compound & functional & remark & ΔE of dissociation at 0 K [eV] \\
\hline
reaction BI⁺(g) → B⁺(g) + I(g) & ωB97M-V//ωB97X-D3(BJ) & not checked against measurements & 2.32 \\
the gas-phase dissociation PH2Cl⁺ → PH2⁺ + Cl & ωB97M-V//ωB97X-D3(BJ) & not checked against measurements & 3.39 \\
removal of one neutral fluorine atom from gaseous IrH$_2$F⁻ to leave IrH$_2$⁻ & ωB97M-V//ωB97X-D3(BJ) & not checked against measurements; unsure, as CCSD(T) disagrees; a ground state's spin is unsure & 5.60 \\
gas-phase dissociation SnCl2(OMe)⁻ → SnCl2 + OCH3⁻ & ωB97M-V//ωB97X-D3(BJ) & not checked against measurements & 3.63 \\